r²SCAN gives tetragonal potassium lithium sulfide (KLiS) (P4/nmm) (evaluated at temperature T = 600 K) a phonon thermal conductivity of 1.6 W/(m K), a lattice thermal conductivity κl in the absence of isotopic disorder of 1.6 W/(m K), a lattice thermal conductivity of a polycrystal with 100 nm grains of 1.4 W/(m K), a thermal diffusivity of the lattice of 0.87 mm²/s, a volumetric specific heat at constant volume of 1.87 MJ/(m³ K) and an anharmonic linewidth/frequency (heat-capacity-weighted, %) of 7.6.
r²SCAN+rVV10 gives RhTeCl (C2/m) (at 300 K) a phonon thermal conductivity of 9.0 W/(m K), a lattice thermal conductivity κl in the absence of isotopic disorder of 9.2 W/(m K), a lattice thermal conductivity of a polycrystal with 100 nm grains of 5.9 W/(m K), a thermal diffusivity of the lattice of 5.4 mm²/s, a volumetric specific heat at constant volume of 1.68 MJ/(m³ K) and an anharmonic linewidth/frequency (heat-capacity-weighted, %) of 0.89.
r²SCAN gives orthorhombic MgSnN2 (magnesium tin nitride) (Pna21) (evaluated at temperature T = 600 K) a phonon thermal conductivity of 20 W/(m K), a lattice thermal conductivity κl in the absence of isotopic disorder of 21 W/(m K), a lattice thermal conductivity of a polycrystal with 100 nm grains of 8.7 W/(m K), a thermal diffusivity of the lattice of 7.4 mm²/s, a volumetric specific heat at constant volume of 2.72 MJ/(m³ K) and an anharmonic linewidth/frequency (heat-capacity-weighted, %) of 0.92.
r²SCAN+U gives monoclinic strontium zinc cobalt oxide (Sr3ZnCoO6) (C2/c) (evaluated at temperature T = 600 K) a phonon thermal conductivity of 2.1 W/(m K), a lattice thermal conductivity κl in the absence of isotopic disorder of 2.1 W/(m K), a lattice thermal conductivity of a polycrystal with 100 nm grains of 1.9 W/(m K), a thermal diffusivity of the lattice of 0.70 mm²/s, a volumetric specific heat at constant volume of 3.05 MJ/(m³ K) and an anharmonic linewidth/frequency (heat-capacity-weighted, %) of 6.9.
r²SCAN predicts that orthorhombic Ba4GaSbO8 (Cmmm) (evaluated at temperature T = 600 K) has a phonon thermal conductivity of 2.1 W/(m K), a lattice thermal conductivity κl in the absence of isotopic disorder of 2.1 W/(m K), a lattice thermal conductivity of a polycrystal with 100 nm grains of 1.7 W/(m K), a thermal diffusivity of the lattice of 0.83 mm²/s, a volumetric specific heat at constant volume of 2.50 MJ/(m³ K) and an anharmonic linewidth/frequency (heat-capacity-weighted, %) of 5.7.
r²SCAN+rVV10 gives hexagonal TlV3O6(SeO3)2 (P63) (evaluated at temperature T = 600 K) a phonon thermal conductivity of 0.93 W/(m K), a lattice thermal conductivity κl in the absence of isotopic disorder of 0.94 W/(m K), a lattice thermal conductivity of a polycrystal with 100 nm grains of 0.91 W/(m K), a thermal diffusivity of the lattice of 0.34 mm²/s, a volumetric specific heat at constant volume of 2.78 MJ/(m³ K) and an anharmonic linewidth/frequency (heat-capacity-weighted, %) of 7.3.
r²SCAN gives trigonal yttrium manganese tin sulfide (Y6MnSn2S14) (P3) (evaluated at temperature T = 600 K) a lattice thermal conductivity along the a axis of 0.72 W/(m K), a κL,b of 0.72 W/(m K) and a lattice part of the thermal conductivity along c of 0.78 W/(m K).
r²SCAN predicts that orthorhombic ZnSiAsP (I212121) (evaluated at temperature T = 600 K) has a lattice thermal conductivity along the a axis of 9.3 W/(m K), a κL,b of 9.0 W/(m K) and a lattice part of the thermal conductivity along c of 8.6 W/(m K).
r²SCAN predicts that rhombohedral Ni3C (trinickel carbide) (R-3c) (evaluated at temperature T = 600 K) (remark: metallic, and in good metals electrons carry most of the heat; by r2SCAN, their part is 26 W/(m K) at 300 K; the lattice part leaves out scattering by electrons, so may be too high) has a lattice thermal conductivity along the a axis of 3.0 W/(m K), a κL,b of 3.0 W/(m K) and a lattice part of the thermal conductivity along c of 3.6 W/(m K).
r²SCAN+rVV10 predicts that Sr2SnSbAs (P21/m) (at 300 K) has a lattice thermal conductivity along the a axis of 1.3 W/(m K), a κL,b of 2.6 W/(m K) and a lattice part of the thermal conductivity along c of 1.6 W/(m K).
r²SCAN+U predicts that rhombohedral bismuth iron indium oxide (BiFe2InO6) (R3) (evaluated at temperature T = 600 K) has a lattice thermal conductivity along the a axis of 2.6 W/(m K), a κL,b of 2.6 W/(m K) and a lattice part of the thermal conductivity along c of 2.2 W/(m K).
r²SCAN gives orthorhombic calcium copper oxide (CaCu2O3) (Pmmn) (evaluated at temperature T = 600 K) a phonon thermal conductivity of 3.9 W/(m K), a lattice thermal conductivity κl in the absence of isotopic disorder of 3.9 W/(m K), a lattice thermal conductivity of a polycrystal with 100 nm grains of 3.1 W/(m K), a thermal diffusivity of the lattice of 1.2 mm²/s, a volumetric specific heat at constant volume of 3.22 MJ/(m³ K) and an anharmonic linewidth/frequency (heat-capacity-weighted, %) of 5.6.